Simulation summary

CoNiGeAs (Pmn21) was studied in r²SCAN, where its density equals 8.25 g/cm³, its energy above competing phases equals 28 meV/atom, its cohesive energy equals 4.24 eV/atom and its states at Fermi level equals 0.30 per eV per atom.

NaCuTe (sodium copper telluride) (P6₃/mmc, no. 194) was studied in r²SCAN, where its density equals 4.96 g/cm³, its energy above competing phases equals 18 meV/atom and its cohesive energy equals 3.01 eV/atom.

intermetallic IrCuGa₂ (Cmme, no. 67) was studied in r²SCAN, where its density equals 12.08 g/cm³, its energy above competing phases equals 13 meV/atom, its cohesive energy equals 4.53 eV/atom and its states at Fermi level equals 0.10 per eV per atom.

Within r²SCAN, Cu₂NiSi (copper nickel silicide) (I4̄m2, no. 119) is found to have a net magnetic moment of 0.00 μB per atom.